Calculated properties

[binary-encounter-Bethe (BEB) theory on Hartree-Fock orbitals with an ωB97M-V threshold] gaseous TaS, name: tantalum monosulfide (remark: not checked against measurements; Hartree-Fock's electronic state may differ from DFT's; a ground state's spin is unsure): electron-impact ionization rate coefficient (Maxwellian electrons, kT = 2 eV) = 8.9e-16 m³/s, electron-impact ionization rate coefficient (Maxwellian electrons, kT = 3 eV) = 5.2e-15 m³/s, electron-impact ionization rate coefficient (Maxwellian electrons, kT = 5 eV) = 2.5e-14 m³/s, electron-impact ionization rate coefficient (Maxwellian electrons, kT = 10 eV) = 9.5e-14 m³/s
[binary-encounter-Bethe (BEB) theory on Hartree-Fock orbitals with an ωB97M-V threshold] gaseous NiCp(allyl), name: (allyl)(cyclopentadienyl)nickel (remark: not checked against measurements; its ionization threshold is unsure; Hartree-Fock's electronic state may differ from DFT's): electron-impact ionization rate coefficient (Maxwellian electrons, kT = 2 eV) = 1.2e-15 m³/s, electron-impact ionization rate coefficient (Maxwellian electrons, kT = 3 eV) = 6.2e-15 m³/s, electron-impact ionization rate coefficient (Maxwellian electrons, kT = 5 eV) = 3.1e-14 m³/s, electron-impact ionization rate coefficient (Maxwellian electrons, kT = 10 eV) = 1.4e-13 m³/s
[binary-encounter-Bethe (BEB) theory on Hartree-Fock orbitals with an ωB97M-V threshold] gaseous Ta(O)H, name: hydridooxotantalum (remark: not checked against measurements; Hartree-Fock's electronic state may differ from DFT's; a ground state's spin is unsure): electron-impact ionization rate coefficient (Maxwellian electrons, kT = 2 eV) = 4.5e-16 m³/s, electron-impact ionization rate coefficient (Maxwellian electrons, kT = 3 eV) = 2.7e-15 m³/s, electron-impact ionization rate coefficient (Maxwellian electrons, kT = 5 eV) = 1.4e-14 m³/s, electron-impact ionization rate coefficient (Maxwellian electrons, kT = 10 eV) = 5.8e-14 m³/s
[binary-encounter-Bethe (BEB) theory on Hartree-Fock orbitals with an ωB97M-V threshold] gaseous AlBr3(NHMe2), name: tribromo(dimethylamine)aluminium (remark: not checked against measurements): electron-impact ionization rate coefficient (Maxwellian electrons, kT = 2 eV) = 5.8e-16 m³/s, electron-impact ionization rate coefficient (Maxwellian electrons, kT = 3 eV) = 5e-15 m³/s, electron-impact ionization rate coefficient (Maxwellian electrons, kT = 5 eV) = 3.2e-14 m³/s, electron-impact ionization rate coefficient (Maxwellian electrons, kT = 10 eV) = 1.6e-13 m³/s
[binary-encounter-Bethe (BEB) theory on Hartree-Fock orbitals with an ωB97M-V threshold] gaseous MoOCl(OMe), name: chloro(methoxo)oxomolybdenum (remark: not checked against measurements; Hartree-Fock's electronic state may differ from DFT's): electron-impact ionization rate coefficient (Maxwellian electrons, kT = 2 eV) = 2.1e-16 m³/s, electron-impact ionization rate coefficient (Maxwellian electrons, kT = 3 eV) = 1.9e-15 m³/s, electron-impact ionization rate coefficient (Maxwellian electrons, kT = 5 eV) = 1.3e-14 m³/s, electron-impact ionization rate coefficient (Maxwellian electrons, kT = 10 eV) = 7.7e-14 m³/s
[binary-encounter-Bethe (BEB) theory on Hartree-Fock orbitals with an ωB97M-V threshold] gaseous SbFBr2, name: dibromofluoroantimony (remark: not checked against measurements): electron-impact ionization rate coefficient (Maxwellian electrons, kT = 2 eV) = 2.9e-16 m³/s, electron-impact ionization rate coefficient (Maxwellian electrons, kT = 3 eV) = 2.6e-15 m³/s, electron-impact ionization rate coefficient (Maxwellian electrons, kT = 5 eV) = 1.8e-14 m³/s, electron-impact ionization rate coefficient (Maxwellian electrons, kT = 10 eV) = 9e-14 m³/s
[binary-encounter-Bethe (BEB) theory on Hartree-Fock orbitals with an ωB97M-V threshold] gaseous AlCl2(NCO), name: dichloro(isocyanato)aluminium (remark: not checked against measurements): electron-impact ionization rate coefficient (Maxwellian electrons, kT = 2 eV) = 1.2e-16 m³/s, electron-impact ionization rate coefficient (Maxwellian electrons, kT = 3 eV) = 1.4e-15 m³/s, electron-impact ionization rate coefficient (Maxwellian electrons, kT = 5 eV) = 1.2e-14 m³/s, electron-impact ionization rate coefficient (Maxwellian electrons, kT = 10 eV) = 7.3e-14 m³/s
[binary-encounter-Bethe (BEB) theory on Hartree-Fock orbitals with an ωB97M-V threshold] gaseous PhCHO, name: benzaldehyde (remark: not checked against measurements): electron-impact ionization rate coefficient (Maxwellian electrons, kT = 2 eV) = 3.7e-16 m³/s, electron-impact ionization rate coefficient (Maxwellian electrons, kT = 3 eV) = 2.8e-15 m³/s, electron-impact ionization rate coefficient (Maxwellian electrons, kT = 5 eV) = 1.8e-14 m³/s, electron-impact ionization rate coefficient (Maxwellian electrons, kT = 10 eV) = 9.6e-14 m³/s
[binary-encounter-Bethe (BEB) theory on Hartree-Fock orbitals with an ωB97M-V threshold] gaseous RhHF2, name: difluorohydridorhodium (remark: not checked against measurements; Hartree-Fock's electronic state may differ from DFT's): electron-impact ionization rate coefficient (Maxwellian electrons, kT = 2 eV) = 3.4e-17 m³/s, electron-impact ionization rate coefficient (Maxwellian electrons, kT = 3 eV) = 4.3e-16 m³/s, electron-impact ionization rate coefficient (Maxwellian electrons, kT = 5 eV) = 4.2e-15 m³/s, electron-impact ionization rate coefficient (Maxwellian electrons, kT = 10 eV) = 3e-14 m³/s
[binary-encounter-Bethe (BEB) theory on Hartree-Fock orbitals with an ωB97M-V threshold] gaseous SbOF2, name: difluorooxoantimony (remark: not checked against measurements): electron-impact ionization rate coefficient (Maxwellian electrons, kT = 2 eV) = 3.8e-17 m³/s, electron-impact ionization rate coefficient (Maxwellian electrons, kT = 3 eV) = 4.6e-16 m³/s, electron-impact ionization rate coefficient (Maxwellian electrons, kT = 5 eV) = 4.2e-15 m³/s, electron-impact ionization rate coefficient (Maxwellian electrons, kT = 10 eV) = 3e-14 m³/s
[binary-encounter-Bethe (BEB) theory on Hartree-Fock orbitals with an ωB97M-V threshold] gaseous As(OEt), name: ethoxoarsenic (remark: not checked against measurements): electron-impact ionization rate coefficient (Maxwellian electrons, kT = 2 eV) = 4.4e-16 m³/s, electron-impact ionization rate coefficient (Maxwellian electrons, kT = 3 eV) = 2.8e-15 m³/s, electron-impact ionization rate coefficient (Maxwellian electrons, kT = 5 eV) = 1.6e-14 m³/s, electron-impact ionization rate coefficient (Maxwellian electrons, kT = 10 eV) = 7.5e-14 m³/s
[binary-encounter-Bethe (BEB) theory on Hartree-Fock orbitals with an ωB97M-V threshold] gaseous AlHF, name: fluorohydridoaluminium (remark: not checked against measurements): electron-impact ionization rate coefficient (Maxwellian electrons, kT = 2 eV) = 2.8e-16 m³/s, electron-impact ionization rate coefficient (Maxwellian electrons, kT = 3 eV) = 1.7e-15 m³/s, electron-impact ionization rate coefficient (Maxwellian electrons, kT = 5 eV) = 8.3e-15 m³/s, electron-impact ionization rate coefficient (Maxwellian electrons, kT = 10 eV) = 3.6e-14 m³/s